WRhPd6 (space group P4/mmm) / r²SCAN / second-order elastic constant C33 314.1 GPa / second-order elastic constant C44 119.2 GPa / frequency of the highest optical mode at Γ in the computed cell 237.4 cm⁻¹ / polycrystalline Poisson's ratio ν (Hill average) 0.321 / polycrystalline P-wave velocity 5.126 km s⁻¹ / v_t (polycrystal) 2.631 km s⁻¹
orthorhombic Zr₃Ta₅N₈ (space group Amm2) / MACE-MPA-0 (machine-learned potential) / bulk modulus 311 GPa
trigonal Nb₅WC₃N₃ (space group P3m1), -1.5% biaxial strain in the (10-10) plane / BEEF-vdW / calculated bandgap 0.0 eV
orthorhombic LuScTa₂N₄O₂ (space group Fmm2) / GGA-PBEsol / reciprocal of the direction-averaged inverse hole effective mass 0.340 m_e / median photon energy of the optical transitions 4.321 eV
rhombohedral KB₂BiO₆ (space group R3̄) / GGA-PBEsol / formation energy from the elements -1.9 eV/atom
trigonal ordered Hf₀.₅Zr₀.₅S₀.₂₅Se₁.₇₅ (space group P3m1), +1.5% biaxial strain in the (0001) plane / r2SCAN+rVV10 / a 3.810 Å / c lattice constant 24.45 Å / ρ 6.071 g/cm³ / mean nearest-neighbour (NN) spacing 2.671 Å / shortest Hf–X distance (X in the first shell) 2.567 Å / maximum first-shell Hf–neighbour separation r_max 2.693 Å
rhombohedral LuSF (space group R3̄m), +2.25% shear strain between [0001] and [11-20] / r2SCAN+D3(BJ)-ATM / reciprocal of the direction-averaged inverse hole effective mass 0.547 m_e / ΔE vs. the undeformed cell 0.882 meV/atom / τ 0.693 GPa
hexagonal URhSn (space group P6̄2m) / r²SCAN / formation energy from the elements -0.7 eV/atom